DFT results

[r2SCAN meta-GGA] niobium nitride NbN (Fm-3m, cubic), in tension along [111], other stresses relaxed (remark: in r2SCAN the structure is unstable, or nearly so, even before it's strained): Young's modulus E in the linear elastic regime = 184 GPa
[r2SCAN meta-GGA] NiAl intermetallic (Pm-3m, cubic), in tension along [211], other stresses relaxed: Young's modulus E in the linear elastic regime = 223 GPa
[r2SCAN meta-GGA] MgO (Fm-3m), in tension along [110], other stresses relaxed: Young's modulus E in the linear elastic regime = 337 GPa
[r2SCAN meta-GGA] Ru (P63/mmc, hexagonal), in tension along [10-10], other stresses relaxed: Young's modulus E in the linear elastic regime = 511 GPa
[DFT (PBEsol)] Fe (Im-3m, cubic), in tension along [100], other stresses relaxed: Young's modulus E in the linear elastic regime = 208 GPa
[r2SCAN meta-GGA] indium antimonide InSb (F-43m, cubic), in tension along [100], other stresses relaxed: Young's modulus E in the linear elastic regime = 40 GPa
[r2SCAN meta-GGA] Ge (Fd-3m, cubic), in tension along [221], other stresses relaxed: Young's modulus E in the linear elastic regime = 144 GPa
[r2SCAN meta-GGA] CoAl intermetallic (Pm-3m, cubic), in tension along [111], other stresses relaxed: Young's modulus E in the linear elastic regime = 388 GPa